First-principles data

InGa2Te3 in No. 8, two-dimensional crystal, number of layers: 1
functional: r2SCAN+D3(BJ)
electron affinity: 3.50 eV

Hg3STe2 in No. 36, (100) surface plane, d_slab = 6.7 Å
functional: SG4
electron affinity: 4.07 eV

K2HF in No. 166, (10-10) surface plane, d_slab = 6.7 Å
functional: HISS
electron affinity: 1.25 eV

InGaSe3 in No. 12, two-dimensional crystal, 2-layer-thick film
functional: EV93
electron affinity: 4.43 eV